DFT results

Calculations on carbon ditelluride (CTe2) (P42/mnm, no. 136) with HSE06 yield a calculated Eg (direct) of 2.025 eV and a hole conductivity effective mass (directional harmonic mean) of 0.463 m_e.